Crystal & Case & Method & Remark & O K-edge onset energy (σ = 0.25 Mb) [eV] & E$_{centroid}$ (O K-edge XAS, 528–548 eV) [eV] & Location of the 1st of 2 maxima in the O K-edge absorption cross-section [eV] & Position of the 2nd of 2 oxygen K-edge absorption peaks [eV] \\
\hline
a-InGaZnO$_{4}$ & O atom (neighbours Ga at 1.88 Å (which has 4 O), Ga at 1.95 Å (5 O), Zn at 2.03 Å (4 O), In at 2.14 Å (5 O)), defect-free quenched configuration #8, spectral broadening 1 eV, measured ZnO peak used as the energy calibration standard & r²SCAN with a full core hole & such values missed their lab check; a learned potential made the glass & 533.11 & 538.83 & 535.7 & 541.8 \\